DFT results

When a N–vacancy defect pair (N_{O}–Va_{O}) in cubic Y₂O₃ [Ia3̄, no. 206] (charge 0, spin 1/2, about C1 symmetry, nucleus: Y with 5 O at 2.22 to 2.30 Å, with the most spin) is calculated with HSE06, the net spin on the atom (in its Voronoi cell) is 0.236 electrons, the net s spin on the atom (in its PAW sphere) is 0.014 electrons, the net p spin on the atom (in its PAW sphere) is 0.044 electrons, the net d spin on the atom (in its PAW sphere) is 0.045 electrons and the net f spin on the atom (in its PAW sphere) is 0.003 electrons.